First-principles data

[PBEsol] SnSi₆Ge₇ (C2, monoclinic): formation energy = 0.03 eV/atom
[PET-OMat-S (machine-learned potential)] FeNi7 (Cmmm): formation energy = -0.04 eV/atom
[MACE-MPA-0 (machine-learned potential)] SnO (Pmn21) (remark: doubtful: it includes the strain energy of another functional's geometry): formation energy = -1.33 eV/atom [expt.: SnO (P4/nmm): formation enthalpy = -280.7 kJ/mol (298 K)]
[PET-MAD-S 1.6 (machine-learned potential)] PbGeSi4 (P3m1): formation energy = 0.21 eV/atom
[SevenNet-l3i5 (machine-learned potential)] CdGa₂SnO₆ (P6̄m2, hexagonal): formation energy = -1.19 eV/atom
[PBE] Hf₂GeSiO₈ (I4̄m2, tetragonal): formation energy = -2.87 eV/atom
[LDA] TiPtSe₄ (P2/m, monoclinic) (remark: doubtful: it includes the strain energy of another functional's geometry): formation energy = -0.68 eV/atom
[PBEsol] Zn₂HgS₂Te (P3m1, trigonal): formation energy = -0.43 eV/atom